Calculated properties

According to r2SCAN+rVV10, Rb<sub>2</sub>CaS<sub>2</sub> (Ibam, #72) has a total magnetic moment per atom of 0.00 μB per atom.

At the PBEsol level, Na<sub>3</sub>LiBe<sub>2</sub>F<sub>8</sub> (C2/c, #15) shows a static relative permittivity of 9.2.

At the r2SCAN+rVV10 with independent particles and HSE06's gap level, InGa<sub>3</sub>SeS<sub>3</sub> (R3m, #160) shows an IPA optical dielectric constant of 6.54, a polarization-dependent absorption edge shift of 1.13 eV, a theoretical maximum solar cell efficiency for a film 500 nm thick of 16.9 % and a linear absorption coefficient at a wavelength of 589 nm of 0.89 per μm.

According to r²SCAN, Ba<sub>2</sub>SrTaO<sub>5</sub>(OH) (P1, #1) has a mean atomic volume of 15.2 A^3/atom.

At the r²SCAN level, cubic perovskite RbHgF<sub>3</sub> (Pm-3m, #221) shows a calculated density of 6.09 g/cm^3, an E<sub>hull</sub> (compound itself excluded from the hull) of 11 meV/atom and a cohesive energy of 2.93 eV per atom.

According to r2SCAN+rVV10, KAuSe<sub>2</sub> (P4/mbm, #127) has a calculated Kane parameter E<sub>p</sub> for the transition across the lowest direct bandgap of 0.02 eV and a calculated absorption onset relative to the band gap of 0.57 eV.

According to a calculation of effective masses (r2SCAN on HSE06's structure, without spin-orbit coupling), Zn<sub>2</sub>Ge<sub>2</sub>SbP<sub>3</sub> (C2, #5) has a mean hole effective mass m<sub>h</sub>* of 0.37 m_0, an electron density-of-states effective mass of 0.26 m_0, a m*<sub>e</sub> along the lightest axis of 0.18 m_0, an effective electron mass m<sub>n</sub>* in the direction of largest mass of 0.21 m_0, a vertical energy gap from the conduction band edge to the next band up of 0.55 eV and a DOS effective mass m<sub>d</sub>* for holes of 0.55 m_0.

According to r²SCAN, LiPt<sub>2</sub>Cd (Fm-3m, #225) has a calculated density of 13.75 g/cm^3, an E<sub>hull</sub> (compound itself excluded from the hull) of 107 meV/atom, a cohesive energy of 3.92 eV per atom and a density of states at the Fermi level of 0.19 per eV per atom.

According to HSE06, Ba<sub>2</sub>HgMoO<sub>6</sub> (Fm-3m, #225) has a calculated E<sub>g</sub> (direct) of 3.56 eV, a calculated density of 7.42 g/cm^3 and an E<sub>hull</sub> (compound itself excluded from the hull) of 146 meV/atom.

According to r²SCAN, Zn<sub>2</sub>AlSbN<sub>4</sub> (I-4, #82) has a mean atomic volume of 12.2 A^3/atom.

According to r²SCAN, Pb2OF2 (P42/nmc) has an electronic contribution to the dielectric constant of 3.94, a min. optical phonon freq. (Γ point) of 29 cm⁻¹ and a maximum zone-center phonon frequency with LO-TO splitting of 494 cm⁻¹.

At the HSE06 level, BaPb2As2 (P-3m1) shows a calculated VBM–CBM gap of 0.22 eV.

According to r2SCAN+rVV10, K<sub>2</sub>ZrSnTe<sub>4</sub> (C2/c, #15) has a total magnetic moment per atom of 0.00 μB per atom.

At the r²SCAN level, rutile magnesium fluoride (P4<sub>2</sub>/mnm, #136) shows a static relative permittivity of 5.1. When it is measured, the static permittivity is 5 (bulk value).

According to r²SCAN, CoRuAl<sub>2</sub> (Fm-3m, #225) has a ΔE<sub>f</sub> of -0.64 eV per atom.

At the r2SCAN+rVV10 level, LuYBr<sub>3</sub>Cl<sub>3</sub> (R3, #146) shows a highest zone-centre vibrational wavenumber excluding the longitudinal-optical (LO) shift of 258 cm⁻¹, a dominant Raman peak position (120–400 cm⁻¹ window) of 190 cm⁻¹, a scattering efficiency S of the strongest band at Raman shifts from 120 to 400 cm⁻¹ of 109.0 10⁻⁹ per cm and steradian, a total Raman dS/dΩ (non-LO modes, 120–400 cm⁻¹) of 174.1 10⁻⁹ per cm and steradian and an area of the dominant Raman band in the 120–400 cm⁻¹ window normalised to the whole-spectrum area of 33 %.